Simulation summary

LAK ΔSCF on r2SCAN geometries predicts that an In atom (with a share of the trapped electrons; neighbours O at 2.10, 2.16, 2.21, 2.32 and 2.43 Å; nearest metal In at 2.93 Å; 2.58 Å from the defect) at interstitial H (charge -1; as a hydroxyl; nearest metals Ga at 2.5 Å, In at 2.6 Å, In at 2.6 Å, Ga at 2.6 Å and In at 3.1 Å) in amorphous 3:1:1 indium-gallium-zinc oxide (remark: not checked against measurements; a learned potential made the glass; metals trap two of the electrons, and in HSE06 such forms are almost never as stable as charge +1; without the cell's charged background, about 0.2 eV higher per unit of positive charge) has an indium 3d core-level binding energy minus its mean value in the film without defects of 0.00 eV.
r2SCAN ΔSCF gives an In atom (neighbours O at 2.08, 2.08, 2.11, 2.12 and 2.25 Å; nearest metal Zn at 3.07 Å; 2.55 Å from the defect) at interstitial H (charge +1; as a hydroxyl; nearest metals In at 2.5 Å, In at 2.6 Å, In at 2.7 Å, Ga at 2.7 Å and Zn at 3.0 Å) in amorphous 5:1:6 indium-gallium-zinc oxide (remark: not checked against measurements; a learned potential made the glass; without the cell's charged background, about 0.2 eV higher per unit of positive charge) an indium 3d core-level binding energy minus its mean value in the film without defects of 0.31 eV.
LAK ΔSCF on r2SCAN geometries gives an In atom (with a share of the trapped electrons; neighbours O at 2.09, 2.14, 2.15 and 2.23 Å; nearest metal Zn at 2.81 Å; 1.99 Å from the defect) at an O vacancy with one H 2.1 Å away (charge -1; as H on metal; the missing O was bonded to 2 In and 2 Zn; the metals nearest to the vacant site are Zn at 1.7 Å, In at 2.0 Å, Zn at 2.3 Å, In at 2.6 Å and Zn at 2.6 Å) in amorphous indium zinc oxide with an atomic In:Zn ratio of 1:3 (remark: not checked against measurements; a learned potential made the glass; it may ionize in a larger cell; metals trap two of the electrons, and in HSE06 such forms are almost never as stable as charge +1; without the cell's charged background, about 0.2 eV higher per unit of positive charge) an indium 3d core-level binding energy minus its mean value in the film without defects of -0.49 eV.
r2SCAN ΔSCF predicts that an In atom (with a share of the trapped electrons; neighbours O at 2.06, 2.18 and 2.19 Å; nearest metal In at 2.74 Å; 4.54 Å from the defect) at interstitial H (charge -1; as a hydroxyl; nearest metals Zn at 2.4 Å, Zn at 2.5 Å, Ga at 2.5 Å, In at 2.8 Å and Ga at 3.0 Å) in amorphous In-Ga-Zn oxide (In:Ga:Zn = 2:1:3) (remark: not checked against measurements; a learned potential made the glass; metals trap two of the electrons, and in HSE06 such forms are almost never as stable as charge +1; includes a lasting rearrangement of the glass; without the cell's charged background, about 0.2 eV higher per unit of positive charge) has an indium 3d core-level binding energy minus its mean value in the film without defects of -0.06 eV.
r2SCAN ΔSCF gives an In atom (with a share of the trapped electrons; neighbours O at 2.22, 2.26, 2.32 and 2.35 Å; nearest metal Zn at 2.97 Å; 1.72 Å from the defect) at an O vacancy (charge 0; the missing O was bonded to 3 In and 1 Zn; nearest metals In at 1.7 Å, Zn at 1.8 Å, In at 2.1 Å, In at 2.6 Å and Zn at 3.5 Å) in amorphous In-Ga-Zn oxide (In:Ga:Zn = 2:1:2) (remark: not checked against measurements; a learned potential made the glass) an indium 3d core-level binding energy minus its mean value in the film without defects of -0.08 eV.
LAK ΔSCF on r2SCAN geometries predicts that an In atom (neighbours O at 2.09, 2.09, 2.18, 2.26, 2.28 and 2.32 Å; nearest metal Ga at 3.03 Å; 2.67 Å from the defect) at an O vacancy (charge +2; the missing O was bonded to 2 In and 2 Ga; nearest metals Ga at 2.0 Å, Ga at 2.1 Å, In at 2.6 Å, In at 2.7 Å and In at 3.6 Å) in amorphous indium gallium oxide with an atomic In:Ga ratio of 3:1 (remark: not checked against measurements; a learned potential made the glass; without the cell's charged background, about 0.2 eV higher per unit of positive charge) has an indium 3d core-level binding energy minus its mean value in the film without defects of 0.17 eV.
LAK ΔSCF on r2SCAN geometries gives an In atom (with a share of the trapped electrons; neighbours O at 2.15, 2.17, 2.35 and 2.47 Å; nearest metal Zn at 2.82 Å; 6.72 Å from the defect) at interstitial H (charge -1; as a hydroxyl; nearest metals Zn at 2.5 Å, In at 2.5 Å, Zn at 2.5 Å, In at 2.9 Å and Zn at 3.1 Å) in amorphous indium zinc oxide with an atomic In:Zn ratio of 2:1 (remark: not checked against measurements; a learned potential made the glass; it may ionize in a larger cell; metals trap two of the electrons, and in HSE06 such forms are almost never as stable as charge +1; without the cell's charged background, about 0.2 eV higher per unit of positive charge) an indium 3d core-level binding energy minus its mean value in the film without defects of -0.71 eV.
r2SCAN ΔSCF gives an In atom (with a share of the trapped electrons; neighbours O at 2.18, 2.19 and 2.36 Å; nearest metal Zn at 3.01 Å; 2.35 Å from the defect) at an O vacancy holding one H (charge -1; as H on metal; the missing O was bonded to 4 In; nearest metals In at 1.9 Å, In at 2.1 Å, In at 2.4 Å, In at 2.9 Å and Ga at 3.5 Å) in amorphous 3:2:1 indium-gallium-zinc oxide (remark: not checked against measurements; a learned potential made the glass; it may ionize in a larger cell; metals trap two of the electrons, and in HSE06 such forms are almost never as stable as charge +1; without the cell's charged background, about 0.2 eV higher per unit of positive charge) an indium 3d core-level binding energy minus its mean value in the film without defects of -1.01 eV.